Computed values

formula	space group	case	theory	remark	result
HfZrO4 (hafnium zirconium oxide)	No. 7	point defect N_{O}, on the O site with 2 Hf + 1 Zr neighbours at a mean 2.11 Å, net spin 1 μB at charge +2 and 0 μB at charge +1, in a metastable form at charge +1	r2SCAN + one-dimensional multiphonon theory with HSE06 coupling	the host also self-traps holes; from an extrapolated curve; such values missed their lab check badly, and real capture can be far faster	hole-capture cross section of the +1 charge state at 300 K, direct multiphonon process 4.2e-17 cm²
reaction Ni(CH2CHCH2)Cp(g) + 13 AlH(CH3)2(g) → NiAl3(s) + Al(CH2CHCH2)(CH3)2(g) + AlCp(g) + 8 Al(CH3)3(g) + 13/2 H2(g)	-	-	optB88-vdW//rev-vdW-DF2	this method missed its lab check, putting depositions too far uphill	reaction energy without zero-point or thermal corrections -6.90 eV; Gibbs free energy of reaction at 200 °C and 1 bar partial pressure of each gas -6.81 eV; Gibbs free energy of reaction at 300 °C and 1 bar partial pressure of each gas -6.85 eV; Gibbs free energy of reaction at 400 °C and 1 bar partial pressure of each gas -6.88 eV
low quartz (SiO2)	-	Sn_{Si}-Sn_{Si}, charge -1, spin 1/2, about C1 symmetry, nucleus: O with 2 Sn at 1.97 to 2.03 Å, with the most spin	DFT-HSE06	a lower, rearranged state exists	net p-electron spin within the atom's projector augmented-wave sphere 0.303 electrons
reaction Ir(MeCp)(cod)* → Ir(cyclo[CCH2CH2CHCHCH2CH2CH])(MeCp)* + H* on Ir(100)	-	cod: 1,5-cyclooctadiene	RPBE//rev-vdW-DF2	-	activation barrier relative to the adsorbed reactant 0.94 eV; energy of the activated complex relative to the reactant in the gas phase 1.04 eV
Si-O scission by HF(aq) in SiF3-OZr(OH)3 (Zr silicate cluster)	-	3 further explicit waters, etchant at 1 mol/L, associative path	r2SCAN-D4/SMD//B3LYP-D4	this method missed its lab check; includes the metal's uptake of water; the metal may hold too few waters; forms with a further bridge, which can be much lower, were left out	ΔG of the reactant complex vs. separated reactants (25 °C) -47.2 kJ/mol; ΔG_TS1 relative to the sum of the isolated reactants (Si–F bond making, T = 25 °C) -34.5 kJ/mol; free-energy difference at 25 °C (first intermediate, an adduct, minus separated reactants) -55.2 kJ/mol; free energy of the second transition state (2 hydrogen transfers) with respect to the isolated reactants at 25 °C -22.1 kJ/mol; Gibbs energy ΔG of the 2nd intermediate (addition complex) relative to the infinitely separated reactants at 25 °C -39.6 kJ/mol; ΔG(TS3, Si–O formation) vs. separated reactants at 25 °C -25.7 kJ/mol
perovskite-phase SrTiO3 with Ca occupying 7 of the Sr sites in 8 formula units	-	one quasi-random cell, stress-free, space group Pm, pseudocubic axes a ≤ b ≤ c	r2SCAN+rVV10	not checked against measurements; the perovskite cell's tilts and polarity may come from its cation order	maximum deviation from 90° of the angles between lattice vectors 0.7 degrees
SiO2 on Si(001) under 1.5% biaxial compression	-	Si atom (bonded to 4 O at 1.53 to 1.68 Å; 1.5 Å from the defect's centre; 4.0 Å into the amorphous SiO2 from the interface) at an O dangling bond (backed by one Si) (charge -1; 5.4 Å into the amorphous SiO2 from the interface) in a stack	HSE06 ΔSCF	atoms' shifts narrowly missed their lab check; one small model of the interface; the frozen core made Si's shifts 12% too large in test molecules	Si 2p BE shift vs. the same atom without the defect -2.75 eV
(110)-oriented GaP surface, otherwise free of adsorbates	-	reaction Cl* + H* → HCl(g) (recombinative desorption) at two top atoms that face each other across a trough (Ga-Cl and P-H), 1.25 nm² cell	rev-vdW-DF2//r2SCAN+rVV10	r2SCAN+rVV10 missed its lab check on barriers; the saddle may be that of another motion	reaction barrier 0.97 eV; E(TS) − E(adsorbed products) 0.02 eV; overall Ea (max. rise from any state to a later state, incl. desorption) 1.27 eV
tetragonal MgZnSe2 (magnesium zinc selenide)	No. 115	point defect N_{i}, an ordered alloy, in the growth that favours it most, with chemical potentials relative to the elements of -1.03 eV for N	r2SCAN+rVV10 with HSE06 band edges	a lower state may be missing; not checked against measurements	energy of formation for net charge +2 with the electron chemical potential at the VBM 3.46 eV; energy of formation for net charge +1 with the electron chemical potential at the VBM 3.18 eV; energy of formation for net charge 0 with the electron chemical potential at the VBM 4.23 eV; energy of formation for net charge -1 with the electron chemical potential at the VBM 5.72 eV; energy of defect formation with the Fermi level at the gap centre 4.23 eV
hydroxylated m-ZrO2(-111) at a bridging OH coverage of 4.5 nm⁻²	-	Si atom (bonded to O and 3 C) of intact adsorbed SiMe3(OEt), coverage 0.75 per nm²	HSE06 ΔSCF on r2SCAN+rVV10 geometries	not checked against measurements; a bond of the surface opens	core-level Si 2p3/2 binding-energy shift (relative to Si bonded to O and 3 C in gaseous SiMe3(OEt)) 0.24 eV
Si2CN4	Aea2	Pt on C's site	DD-RSH-CAM	-	shortest Pt–N bond length, q = -4 1.97 Å; Pt off-site displacement, q = -4 1.23 Å
CuCl(110) surface	-	reaction Cu(SCH3)* → Cu vacancy + Cu(SCH3)(g) at a top Cu atom (originally bonded to 3 Cl), 1.60 nm² cell	rev-vdW-DF2//r2SCAN+rVV10	not checked against measurements; the whole slab distorted, so it may not be the real surface	desorption energy of the etching product 3.29 eV
polar o-HfO2 with 6.25% of the cations replaced by Sc and 1.56% of the O sites left vacant as compensation	-	clamped to the polar phase's (001) plane at +2% biaxial strain, in its own lowest orientation, one quasi-random Hf30Sc2O63 cell	r2SCAN+rVV10	not checked against measurements	film energy relative to the polar orthorhombic phase (Pca2_1) film -15.7 meV per formula unit
the aqueous cleavage of the Si-O bond of Si(OSiH3)F2-OSiH3 (a cluster model of SiO2) by water	-	2 further explicit waters, in pure water, associative path	DLPNO-CCSD(T)/CBS//B3LYP-D4 plus ωB97M-V/SMD solvation	this method missed its lab check	overall free-energy barrier ΔG‡ (25 °C, largest climb from the reactants or any earlier minimum) 71.7 kJ/mol; log₁₀(k_TST/s⁻¹) per bond (pure H₂O, 25 °C) 0.2
AlN(10-10) surface with each top-layer Al capped by one OH and each top-layer N by one H	-	band of the antisymmetric Mo-O stretch of O bonded to Mo (mixed with the bend of NH bonded to three Al; one mode per cell) at the reacting site after the step O-H* + MoO2Cl2 → O-MoO2Cl* + HCl, 0.9 nm² cell	r2SCAN+rVV10	not checked against measurements; the product may have lower forms	IR intensity per cell with the field normal to the surface 95 km/mol
non-crystalline GeS2	-	one Ne atom	rev-vdW-DF2 on r2SCAN+rVV10 geometries	not checked against measurements; a learned potential made the glass; in some cells a lower site may be missing	E(host + gas) − E(host) − E(free gas) at the most stable site (median of 5 cells) -0.08 eV
aqueous cleavage of the Si-C bond of SiF3-CH2SiH3 (a cluster model of SiC or SiCO) by water (helped by ethylenediamine)	-	3 further explicit waters, etchant at 1 mol/L, associative path	LC-ωPBE-D3(BJ)/SMD//B3LYP-D4	this method missed its lab check; the change with temperature is unreliable	log10 of the reaction rate per bond in 1/s from the Eyring equation at 80 °C with 1 M etchant -8.2
SiMe2(NMe2)2 adsorbed on bare wurtzite ZnO(10-10)	-	coverage 0.75 per nm², intact	r2SCAN+rVV10	-	d_min(N_ads-Zn_surf) 2.15 Å; maximum adsorption-induced Si–N bond length change 0.078 Å; maximum adsorption-induced C–N bond length change 0.045 Å; maximum adsorption-induced Si–C bond length change -0.023 Å
anatase TiO2	No. 141	point defect Co_{Ti}, charge +2, spin 3/2, about C1 symmetry, nucleus: O with 3 Ti at 1.91 to 2.00 Å, 4.21 Å from the atom with the most spin, mean of 2 alike	r2SCAN on HSE06 geometries	a lower, rearranged state exists; the sign means little, as η is near 1	oxygen-17 quadrupole coupling constant (QCC) -0.95 MHz
tetragonal Ta4N5 (tantalum nitride)	No. 87	interstitial Ru (Ru_{i}) diffusion	DFT-r2SCAN	not checked against measurements; a lower path may be missing	migration barrier in all three dimensions 4.05 eV; solution energy at the highest saddle point, relative to bulk Ru 7.63 eV
amorphous In-Zn oxide (In:Zn = 1:1)	-	O atom (bonded to 2 In and 1 Zn; 3.76 Å from the defect) at an O vacancy (charge +2; the missing O was bonded to 2 In and 2 Zn; nearest metals In at 2.1 Å, In at 2.2 Å, Zn at 2.4 Å, Zn at 2.7 Å and Zn at 3.3 Å)	DFT-r2SCAN	such values missed their lab check; a learned potential made the glass	C_Q(¹⁷O) 5.22 MHz; EFG asymmetry parameter η 0.58
the reaction (CH3)2NNH2* → CH3N(CH2)NH2* + H* on Ru(0001) precovered with 11.8 F per nm²	-	1.02 nm² cell	harmonic transition-state theory on RPBE//rev-vdW-DF2	the barrier may be too high, as the path starts above the reactants' lowest state; may be too fast, as any rise to the separated fragments isn't counted	log10(k1/s⁻¹), forward step, T = 200 °C -5.5; log10(k1/s⁻¹), forward step, T = 300 °C -2.5; log10(k1/s⁻¹), forward step, T = 400 °C -0.4
otherwise H-covered diamond(111) surface	-	reaction BH2* → BH* + H* (decomposition of an adsorbed fragment; the group's H moves to a surface C atom that is two bonds from its site) at two neighbouring top atoms (C-BH2 and bare C), 0.88 nm² cell	transition-state theory on RPBE//r2SCAN+rVV10	r2SCAN+rVV10 missed its lab check on barriers	log₁₀(k/s⁻¹) for barrier crossing at 700 °C 8.4; log₁₀(k/s⁻¹) for barrier crossing at 900 °C 9.1; log₁₀(k/s⁻¹) for barrier crossing at 1100 °C 9.7
AbbA BccB → AbbA CaaC sliding of GaSe-type Ga2SSe (S-Ga-Ga-Se from the bottom) on GaSe-type Ga2SSe (Se-Ga-Ga-S from the bottom)	-	sites lettered from the bottom, anions in capitals	optB86b-vdW	not checked against measurements; sensitive to the choice of valence shells	interlayer cohesive energy 18.86 meV/Å²; energy barrier for interlayer sliding 15.72 meV per unit cell; E_barrier/A for interlayer sliding 1.338 meV/Å²; interlayer shear strength 317 MPa